formula  case  theory  remark  result
Rh(CH2CHCHCH2)Cp adsorbed on Rh(211)  -  r²SCAN+rVV10//rev-vdW-DF2  the same calculation in rev-vdW-DF2 missed its lab check; the slab's lower magnetic state isn't used  formation energy (against Rh(CH2CHCHCH2)Cp(g)) -4.38 eV; formation energy relative to Rh(s), CH4(g) and H2(g) 7.74 eV
CH3CH* on Ru(0001)  -  RPBE//rev-vdW-DF2  the same calculation in rev-vdW-DF2 missed its lab check  ΔEf [CH4(g)/H2(g) reference] 1.72 eV
amorphous InGaZnO4 (quenching rate = 3 K/ps) with one O atom replaced by N  at an O site originally bonded to Ga at 1.85 Å, Zn at 1.97 Å, Zn at 2.14 Å, In at 2.21 Å, Fermi level at the conduction band minimum, against ½N2 and ½O2  HISS  a learned potential made the glass; not checked against measurements, and a related check on crystals missed; one site in one model  energy of formation for charge state -1 3.56 eV
CHCH2CHC* on Ir(211)  -  rev-vdW-DF2  this method missed its lab check  ΔEf [CH4(g)/H2(g) reference] 3.10 eV
F_i in a-In2O3  at a site where it rests at charge -1 as a fluoride ion, with F bonded to In at 2.13 Å, In at 2.24 Å, In at 2.63 Å, Fermi level at the conduction band minimum, against ½F2  r2SCAN  a learned potential made the glass; not checked against measurements; one site in one model  energy of formation for charge state -1 -3.33 eV
CHC(C)OH* on Cu(111)  -  optB88-vdW//rev-vdW-DF2  the same calculation in rev-vdW-DF2 missed its lab check  energy of formation from CH4(g), H2O(g) and H2(g) 6.06 eV
O vacancy near the amorphous Al2O3/amorphous In3GaZn2O8 interface  2.3 Å into the amorphous In3GaZn2O8 from interface 1, at a site bonded to 2 Ga + 1 Zn, Fermi level at the VBM of amorphous In3GaZn2O8, against O2 molecules  HSE06  one site in one model; not converged with the cell's size; not checked against measurements  formation energy for a defect charge of +1 1.62 eV
amorphous indium gallium oxide (In:Ga = 2:1 in atomic ratio) with interstitial oxygen  at a site where it rests at charge 0 as a peroxide ion, with O bonded to In at 2.14 Å, In at 2.15 Å, and O bonded to In at 2.27 Å, In at 2.28 Å, In at 2.63 Å, Fermi level at the conduction band minimum, against ½O2  DD-PBE0  a learned potential made the glass; not checked against measurements, and a related check on crystals missed; a single hole may be bound too weakly; one site in one model; a lower form of another sort isn't counted  energy of formation for charge state -1 0.42 eV
interstitial F in amorphous In-Ga-Zn oxide (In:Ga:Zn = 2:1:3)  at a site where it rests at charge -1 as a fluoride ion, with F bonded to Ga at 1.89 Å, Ga at 2.12 Å, Fermi level at the conduction band minimum, against ½F2  HISS  a learned potential made the glass; not checked against measurements; one site in one model  energy of formation for charge state -1 -3.58 eV
Hf(NH) adsorbed on Hf/N-terminated HfN(100)  -  rev-vdW-DF2  this method missed its lab check; the program warned about an electronic state  formation energy relative to Hf(s), NH3(g) and H2(g) 0.01 eV
near-interface oxygen vacancy in a-SiO2/a-InGaZnO4, structural model 2  4.4 Å into the amorphous SiO2 from interface 1, at a site bonded to 2 Si, Fermi level at the VBM of amorphous InGaZnO4, against O2 molecules  HISS  one site in one model; not checked against measurements  formation energy for a defect charge of +1 4.34 eV; formation energy for a defect charge of 0 6.32 eV
an O vacancy in amorphous In-Ga-Zn oxide (In:Ga:Zn = 10:1:1)  mean over sites, Fermi level at the conduction band minimum, against ½O2  HISS  a learned potential made the glass; not checked against measurements  energy of formation for charge state +2 3.18 eV
SiI* on Mo(321)  -  rev-vdW-DF2  this method missed its lab check  energy of formation from SiH4(g), HI(g) and H2(g) -2.20 eV
F on O's site in amorphous Ga-Zn oxide (Ga:Zn = 1:1)  at an O site originally bonded to Ga at 1.92 Å, Ga at 1.96 Å, Zn at 2.00 Å, Zn at 2.21 Å, Fermi level at the conduction band minimum, against ½F2 and ½O2  r2SCAN  a learned potential made the glass; not checked against measurements; one site in one model; the ion has left its site, so it's more like an interstitial near a neutral vacancy  energy of formation for charge state -1 0.89 eV
Ru(cyclo[CCHCHCHCHCH])(chd) adsorbed on Ru/Si-terminated CsCl-type RuSi(110)  chd: 1,3-cyclohexadiene  optB88-vdW//rev-vdW-DF2  the same calculation in rev-vdW-DF2 missed its lab check  formation energy relative to Ru(s), CH4(g) and H2(g) 11.75 eV
SiBr on Si-terminated NbSi2(10-12)  -  optB88-vdW//rev-vdW-DF2  the same calculation in rev-vdW-DF2 missed its lab check  energy of formation from SiH4(g), HBr(g) and H2(g) -1.62 eV